Computed values

- gas-phase DEA channel RhCl(PF3)2 + e⁻ → RhCl(PF3)⁻ + PF3: ωB97M-V//ωB97X-D3(BJ) (remark: not checked against measurements) thermochemical threshold at 0 K -1.21 eV
- NO2⁺ formation from gas-phase NO3 (e⁻ + NO3 → NO2⁺ + O + 2e⁻), parent molecule: the neutral radical of the nitrato ligand: r²SCAN-D4//ωB97X-D3(BJ) (remark: not checked against measurements) thermochemical threshold at 0 K 12.12 eV
- gas-phase dissociative electron attachment e⁻ + ClO3F → ClO2F⁻ (much stretched) + O: r²SCAN-D4//ωB97X-D3(BJ) (remark: not checked against measurements) thermochemical threshold at 0 K -0.05 eV
- gas-phase ion-pair formation e⁻ + ZnMe(tBu) → Zn(tBu)⁺ + CH3⁻ + e⁻: r²SCAN-D4//ωB97X-D3(BJ) (remark: not checked against measurements) thermochemical threshold at 0 K 9.48 eV
- the gas-phase dissociative ionization e⁻ + AsI3 → AsI2⁺ + I + 2 e⁻: r²SCAN-D4//ωB97X-D3(BJ) (remark: not checked against measurements) thermochemical threshold at 0 K 9.87 eV
- the gas-phase dissociative electron attachment e⁻ + SiH2(NHtBu)2 → SiH(NHtBu)2⁻ + H: B2GP-PLYP-D3(BJ)//ωB97X-D3(BJ) (remark: not checked against measurements) thermochemical threshold at 0 K 2.97 eV
- gas-phase electron-impact dissociative ionization GeHI + e⁻ → H⁺ + GeI + 2e⁻: CCSD(T)//ωB97X-D3(BJ) (remark: not checked against measurements) thermochemical threshold at 0 K 16.35 eV
- the gas-phase ion-pair formation e⁻ + W(CO)3(N2) → W(CO)2(N2)⁻ + CO⁺ + e⁻: r²SCAN-D4//ωB97X-D3(BJ) (remark: not checked against measurements) thermochemical threshold at 0 K 14.61 eV